First-principles data

| formula | symmetry | case | functional | remark | top zone-centre optical mode [1/cm] |
|---|---|---|---|---|---|
| ScPd2CuGa2 | P-3m1, No. 164 | - | PET-OMat-S (machine-learned potential) | without LO-TO splitting | 226 |
| Au4In7Sb | P-43m, No. 215 | - | PET-OMAD-S (machine-learned potential) | without LO-TO splitting | 147 |
| CaAg2Zn2 | I4/mmm | - | r2SCAN meta-GGA | without LO-TO splitting | 209 |
| ZrPtCuAl | F-43m, No. 216 | - | HSE06 hybrid DFT | without LO-TO splitting | 254 |
| LuScSe2BrCl | Pmm2, No. 25 | - | rVV10 | without LO-TO splitting | 279 |
| Al3NP2 | P3m1, No. 156 | -1% (0001) biaxial strain | DFT (PBEsol) | without LO-TO splitting | 667 |
| FePt2Ni | P4/mmm, No. 123 | biaxially strained by +1% in the (001) plane, cell otherwise fixed | EAM (force field) | without LO-TO splitting | 231 |
| K4H2ClBr | P2/m, No. 10 | -3% (001) biaxial strain | PBEsol+D3 | without LO-TO splitting | 654 |
| Ca2LiO2Br | R-3m | - | r2SCAN meta-GGA | without LO-TO splitting | 808 |
| Ag2ZnSnS4 | I-42m | +1% biaxial strain in the (001) plane | HSE06 hybrid DFT | without LO-TO splitting | 339 |
| Cu2Ga2Se3S | C2 | at 2 GPa | DFT (PBEsol) | without LO-TO splitting | 336 |
| CdGeBi2 | I-42d, No. 122 | - | r2SCAN meta-GGA | without LO-TO splitting | 186 |
| LiTiPdTl | F-43m, No. 216 | - | PET-OMAD-S (machine-learned potential) | without LO-TO splitting | 377 |
| MgCa2S3 | Immm | - | r2SCAN meta-GGA | without LO-TO splitting | 286 |
| TiMo5 | Cmmm, No. 65 | - | HSE03 | without LO-TO splitting | 298 |
| In3BPSb3 | R3m, No. 160 | lattice fixed to that of In3BAsSb3 | r2SCAN meta-GGA | without LO-TO splitting | 516 |